Calculated properties

r2SCAN+rVV10//rev-vdW-DF2 run on H abstraction from BH3* forming BH2* and H* on Ir(111) functionalized with 3.1 acac per nm², 1.61 nm² cell, acac: acetylacetonate (remark: the same calculation in rev-vdW-DF2 missed its lab check on clean surfaces' barriers; an adsorbed state may be short-lived; the layer has a lower arrangement that the search missed; the search may have missed a lower arrangement of the layer; no saddle was found on the path; further bonds break past the saddle; the top lies below the separated reactants or products) finished: Ea along the proposed path (from the adsorbed reactant) = 0.07 eV
r2SCAN+rVV10 run on amorphous GeO2, reaction Ge-O + NH3 → Ge-NH2 + H-O of one molecule with one Ge-O bond, at one 1.75 Å bond picked for a low transition state, with the attacked Ge bonded to 4 O, and the leaving O to 2 Ge at an angle of 160° to the bond (remark: barely checked against measurements; a learned potential made the glass; probably about 0.2 eV too low, to judge by coupled cluster on molecules; the product is barely a minimum) finished: ETS (vs. free gas + empty glass) = -0.24 eV, activation barrier ΔE‡ referenced to the molecule's most stable precursor state at the bond = 0.96 eV
r2SCAN+rVV10 run on ferroelectric Pca2_1 Hf0.5Zr0.5O2(001) film sandwiched between Ta-terminated TaN(111) electrodes under short-circuit conditions, 8 cation planes thick, ordered alloy, rock-salt TaN strained to fit the film, abrupt single-domain model, polarization counted from cubic fluorite, with 1/2 N added for each outermost cation at its top interface, polarized away from the top interface, planes counted from the interface that the polarization points away from (remark: not checked against measurements; an electrode reconstructed) finished: mean QTAIM charge of the cations in cation plane 1 = 2.53 e, mean QTAIM charge of the cations in cation plane 2 = 2.67 e, mean QTAIM charge of the cations in cation plane 3 = 2.67 e, mean QTAIM charge of the cations in cation plane 4 = 2.67 e, mean QTAIM charge of the cations in cation plane 5 = 2.67 e, mean QTAIM charge of the cations in cation plane 6 = 2.67 e
r2SCAN run on a Si vacancy with added 4 H near the interface of HfO2 on Si(001), 3.1 Å into the Si from interface 1, the upper (001) face of Si against HfO2 (remark: one site in one model; includes a wider rearrangement of the stack; its rebonding leaves an atom further out short of a bond; not checked against measurements) finished: passivation reaction energy ΔEr (products minus reactants, H2 molecules as the atom reservoir, EF at mid-gap of Si) = -2.34 eV
HSE06 run on Ge monovacancy near the interface between GeO2 and Ge(001), Ge side of interface 2, 8.4 Å in, site bound to 4 Ge (remark: one site in one model; this method missed its lab check) finished: isotropic Ge-73 hyperfine coupling constant of the atom with the largest spin density, charge state +1 = -139.4 MHz
r2SCAN + one-dimensional multiphonon theory with HSE06 coupling run on AlN, Pd at the Al position, net spin moment: 1 μB for charge -2, 0 μB for charge -3 (remark: the carrier changes its orbital on the way; such values missed their lab check badly, and real capture can be far faster) finished: direct nonradiative multiphonon electron capture cross section at T = 300 K, initial charge state -2 = 2e-20 cm²
r2SCAN+rVV10 run on Si adatom on Pt(111) (remark: this method missed its lab check on barriers; the program warned about an electronic state) finished: lowest hopping diffusion barrier = 0.365 eV
binary-encounter-Bethe (BEB) theory on G0W0 levels//ωB97X-D3(BJ) run on gaseous SnCl4(py), name: tetrachloro(pyridine)tin (remark: not checked against measurements) finished: total electron ionization cross section at 12 eV = 0.677 Å², total electron ionization cross section at 15 eV = 4.57 Å², total electron ionization cross section at 20 eV = 11.5 Å², total electron ionization cross section at 30 eV = 21.2 Å², total electron ionization cross section at 50 eV = 28.8 Å², total electron ionization cross section at 70 eV = 30.1 Å²
r2SCAN run on tetragonal HfO2:Ba,Ta (P42/nmc, 3.12% Ba and 6.25% Ta relative to all cations), fully relaxed Hf29Ta2BaO64 supercell, one special quasi-random structure (remark: not checked against measurements; the tetragonal cell is distorted, and is tetragonal only on average) finished: shortest axis of the pseudocubic unit cell = 5.103 Å, pseudocubic lattice parameter bpc, with apc ≤ bpc ≤ cpc = 5.106 Å, longest pseudocubic lattice parameter = 5.182 Å
DD-r2SCAN run on monoclinic ZrO2, N–Ga defect pair (N_O–Ga_Zr), most favourable atomic arrangement for each defect charge (remark: not checked against measurements) finished: relaxation volume of the defect with charge +4, electron chemical potential at the VBM = 4.7 Å^3, relaxation volume ΔV_rel of the +4 charge state, Fermi energy at the conduction band edge = 5.9 Å^3, strain derivative of the defect formation energy, dE_f/dε, for biaxial tension in the (001) plane, q = +4, EF at the VBM = -57 meV/%, strain coefficient of the formation energy for uniaxial stress along [100], tension positive, charge state q = +4, EF = VBM = 78 meV/%
r2SCAN run on amorphous In-Ga mixed oxide with a molar In-to-Ga ratio of 1:2, Ga atom (neighbours O at 1.87, 1.92, 1.96 and 2.00 Å; H at 1.70 Å; nearest metal In at 3.05 Å; 1.7 Å from the defect) at an O vacancy with one H 2.7 Å away (charge -1; as H on metal; the missing O was bonded to 1 In and 2 Ga; the metals nearest to the vacant site are Ga at 0.8 Å, In at 2.3 Å, Ga at 2.8 Å, Ga at 3.2 Å and Ga at 3.5 Å) (remark: not checked against measurements; a learned potential made the glass; metals trap two of the electrons, and in HSE06 such forms are almost never as stable as charge +1; without the cell's charged background, about 0.2 eV higher per unit of positive charge; with the core hole its sign may differ) finished: initial-state Ga 1s core-level binding energy shift relative to the Ga average in the defect-free film = -0.15 eV, initial-state Ga 1s core-level shift (CLS) from the same atom's binding energy in the pristine structure = -0.09 eV
r2SCAN+rVV10 run on polar orthorhombic (Pca21) ZrO2 with uncompensated vacancies on 1.56% of the O sites, (001) film at 0% biaxial strain, Zr32O63 cell, uniform polarization reversal with oxygen crossing the cation planes, through Pbcm (remark: this method missed its lab check; real films switch at far lower fields) finished: intrinsic Ec from the steepest slope of the path (forward) = 13.2 MV/cm, backward intrinsic coercive field (maximum-slope estimate from the switching path) = 13.2 MV/cm
r2SCAN ΔSCF run on monoclinic HfO2, Cu–Lu defect pair (Cu_i–Lu_Hf), charge 0, atom: O with 1 Cu at 1.89 Å, 2 Hf at 2.06 to 2.16 Å and 1 Lu at 2.22 Å, 1.9 Å from the defect (remark: such values missed their lab check) finished: ΔEB(O 1s) relative to the same site in the perfect lattice = 0.43 eV, O 1s BE shift referenced to the mean over O sites in the pristine host = 0.19 eV, O 1s BE shift due to initial-state effects, relative to the same lattice site in the pristine bulk = 0.50 eV, final-state relaxation contribution to the O 1s BE shift from the perfect-lattice value at the same site = -0.07 eV
PBEsol on HSE06 geometries run on hexagonal La2O3 [P-3m1], Ni on La's site, charge -1, spin 1, about C3v symmetry, nucleus: O with 1 Ni at 2.03 Å and 3 La at 2.41 to 2.48 Å, 2.03 Å from the atom with the most spin, mean of 3 alike finished: isotropic hyperfine parameter a for ¹⁷O = -8.04 MHz, anisotropic ¹⁷O hyperfine coupling constant b (A∥ = a + 2b) = -3.60 MHz, CQ(¹⁷O) = -2.89 MHz, Voronoi spin population of the atom = 0.084 electrons
a mean-field microkinetic model on rev-vdW-DF2 (worse than guessing on published processes) run on thermal atomic layer deposition of NiSi2 on the Si-terminated NiSi2(111) surface from Ni(EtCp)2 followed by Si2H6, doses: 10 Pa for 2 s then 100 Pa for 10 s, with 5 s purges (remark: this model missed its lab check; growth from the precursor alone may be false; the model has no sink for the precursor's carbon, so any that stays limits growth; saturation is unsure, as dense layers rebuild the surface; self-limited growth) finished: net per-cycle Ni growth at 100 °C = 1.5 atoms/nm², net per-cycle Si growth at 100 °C = 2.7 atoms/nm², net per-cycle Ni growth at 200 °C = 12 atoms/nm², net per-cycle Si growth at 200 °C = 23 atoms/nm²
r2SCAN run on amorphous-phase Ga2O3, Ga atom (bonded to 4 O; 3.96 Å from the defect) at an O vacancy (charge +2; the missing O was bonded to 3 Ga; nearest metals Ga at 1.9 Å, Ga at 2.2 Å, Ga at 2.9 Å, Ga at 3.0 Å and Ga at 3.2 Å) (remark: not checked against measurements; a learned potential made the glass; includes a lasting rearrangement of the glass; without the cell's charged background, about 0.2 eV higher per unit of positive charge; with the core hole its sign may differ) finished: initial-state Ga 1s core-level binding energy shift relative to the Ga average in the defect-free film = 0.59 eV, initial-state Ga 1s core-level shift (CLS) from the same atom's binding energy in the pristine structure = 0.32 eV